First-principles data

SrIn₂N₂ (112̄0) in #194, 3.5 Å thin film; LDA; computed bandgap energy 0.75 eV
PdNi₄, (110)-cut slab, t_film ≈ 8 Å, surface ∥ parent {210}_cubic, outermost Ni → Fe; LDA; computed bandgap energy 0.00 eV
Ba₂Bi₂O₂Te₃ (010) in #12, 8.7 Å thin film; HSE; computed bandgap energy 1.69 eV
Hf₄CuZn in #124; BEEF-vdW; computed bandgap energy 0.00 eV
HfSb₃ in #63; HISS; computed bandgap energy 0.00 eV
RbNa2Bi in Pmmn; OFR2 (remark: doubtful: the gap is so narrow that the bands may be crossed or inverted); computed bandgap energy 0.04 eV
LiMgBN₂ (100) in #119, 15.1 Å thin film; rMS-RPBEl; computed bandgap energy 2.93 eV
TaMnGe (101̄0) in #189, 11.1 Å thin film; GGA-PBEsol; computed bandgap energy 0.00 eV
Cu₂Zn₃ (100) in #43, 8.7 Å thin film; HSEsol; computed bandgap energy 0.00 eV
ErMn₂Ge₂ (100) in #139, 7.8 Å thin film; r²SCAN (remark: doubtful: the cell isn't fully relaxed); computed bandgap energy 0.00 eV
Fe₅Si (101̄0) in #164, 6.8 Å thin film; HSE; computed bandgap energy 0.00 eV
B11 TiAu (100), 9.9 Å thin film; GGA-PBEsol; computed bandgap energy 0.00 eV
VRh₂Pt (100) in #40, 6.5 Å thin film; HISS; computed bandgap energy 0.00 eV
Fe₈N, (101)-cut slab, ≈8-Å-thick layer; HSE; computed bandgap energy 0.00 eV
Hf₂ZrN₂ (112̄0) in #160, 6.4 Å thin film; HSE12s; computed bandgap energy 0.00 eV
Fe₂SiGe₇As₃P₅ in #1; HSE; computed bandgap energy 1.64 eV
NaHCl2 in Pnnm; HLE16; computed bandgap energy 7.93 eV
Sc2PAs in P63/mmc, (11-20) surface, 5.6 Å film; HSE; computed bandgap energy 0.56 eV
NbPd₇ (100) in #139, 7.8 Å thin film; HSE; computed bandgap energy 0.00 eV
Rh2NiPtGe2 in P-4m2; HSE; computed bandgap energy 0.00 eV
Sc₂NiGa (110) in #123, 6.8 Å thin film; r²SCAN; computed bandgap energy 0.00 eV
W₂Si in #70; HISS; computed bandgap energy 0.00 eV
Hf₇Ta in #229; HSE; computed bandgap energy 0.00 eV
Ca₂Y₄Au₄ZnAgIn₆ in #44; N12; computed bandgap energy 0.00 eV
Te (tellurium) in #19; HSE; computed bandgap energy 0.84 eV [lab value: Te (helical chains): band gap = 0.33 eV]
SbNbO₄ in #15; r²SCAN; computed bandgap energy 2.35 eV [lab value: SbNbO4 (Pna21): band gap = 3.1 eV (powder)]
CaLa2HfO6 in P21/c, (010) surface, 9.0 Å film; HISS+SOC; computed bandgap energy 5.04 eV
In₂Ga₃N₃As₂ (010) in #8, 3.6 Å thin film; HSE; computed bandgap energy 2.52 eV
Rb4OBr2 in I4/mmm; LDA; computed bandgap energy 0.33 eV
CdSn₄Se₅ (100) in #87, 14.0 Å thin film; HSE (remark: doubtful: the cells may differ in a second way, such as a distortion that only some of them made, so their differences needn't come from the stated change); computed bandgap energy 0.74 eV
Fe₄ZnGa (100) in #12, 3.5 Å thin film; HISS; computed bandgap energy 0.00 eV
Sr₄ZnCdO₆ in #12; HSE; computed bandgap energy 2.08 eV